| formula | symmetry | case | method | remark | result | experiment |
|---|---|---|---|---|---|---|
| BiSnAu3In4 | #156 | - | rev-vdW-DF2 | - | density of states within about 0.4 eV of the Fermi level 0.368 states/eV per atom | - |
| TiTeSe2 | Pm | - | r2SCAN+D3(BJ) | - | density of states within about 0.4 eV of the Fermi level 0.229 states/eV per atom; energy of mixing from TiSe3 and TiTe3 in the P21/m structure 12.55 meV/atom | - |
| (110)-oriented KRb2OCl surface | #63 | 15.8-Å-thick slab | HSE06 | - | electron affinity 0.91 eV | - |
| (100)-oriented Ga2BaGe2 surface | #139 | 4.5-Å-thick slab | WC | - | work function 3.55 eV | - |
| NaKCsP | #164 | - | PBEsol | - | lowest optical phonon at the zone centre (negative if imaginary) 40.70 cm⁻¹ | - |
| MgKSbCl6 | #149 | - | r2SCAN | - | shear modulus (Hill average) 6.88 GPa; Young's modulus (Hill average) 18.21 GPa; elastic constant C11 36.66 GPa; elastic constant C12 21.86 GPa; elastic constant C13 11.73 GPa; elastic constant C33 15.02 GPa | - |
| molybdenum trichloride oxide | #5 | N on the O site (NO), 1 out of 6 | HSE06 | - | calculated gap between filled and empty levels 1.544 eV; net spin moment of the cell 5 μB; largest spin moment on one atom 0.842 μB | - |
| (010)-oriented FeSc3C4 surface | #71 | 4.3-Å-thick slab | HSE06 | - | calculated band gap 0.00 eV | bulk FeSc3C4 (Immm): band gap = 0 eV (a metal, no gap) |
| YRuPdSi2 | I-4m2 | neutral Y-on-Ru antisite, 25-atom cell, from the pure elements | HSE06 | doubtful: it includes the strain energy of another functional's geometry | formation energy 1.81 eV | - |
| digallium pentatelluride | #87 | Mo on the Te site (MoTe) (4-fold site), 1 out of 20 | LDA | - | net spin moment of the cell 4.003 μB; largest spin moment on one atom 3.122 μB | - |
| Ga4MnTi | #123 | Nb on the Ti site (NbTi), 1 out of 4 | r2SCAN | - | density of states within about 0.4 eV of the Fermi level 0.258 states/eV per atom | - |
| Ir2ZrSi | #63 | - | PET-MAD-S 1.6 (machine-learned potential) | - | lowest optical phonon at the zone centre (negative if imaginary) 67.32 cm⁻¹ | - |